First-principles data

Calculations on zinc-blende indium mononitride with PBE yield a lattice constant a of 5.052 Å, a mass per unit volume of 6.638 g cm⁻³, a nearest-neighbor distance averaged over all atoms of 2.187 Å and an average distance from N to its 4 nearest neighbors of 2.187 Å. Measurements on it find a = 4.98 Å (cubic, 300 K) and a density of 6.97 g/cm³ (cubic, X-ray). Calculations on a neutral Y-on-Ga antisite (7-fold site) in LiYGa4 (space group P-6m2) (36-atom cell) with PBE yield a DOS within ~0.4 eV of EF of 0.275 states/eV per atom.